First-principles data

When monoclinic Al1 Ga1 In2 P4 in Pm is calculated with SCAN, the mixing energy relative to In<sub>3</sub>GaP<sub>4</sub> and Al<sub>3</sub>GaP<sub>4</sub> in the Pm structure is -1.910 meV per atom.
When Al2InGaP4 in Pm is calculated with SCAN, the mixing energy relative to In<sub>3</sub>GaP<sub>4</sub> and Al<sub>3</sub>GaP<sub>4</sub> in the Pm structure is 8.018 meV per atom.